TaSbO5 [Cc] by TASK → computed E_g^dir − E_g (TASK) 0.00 eV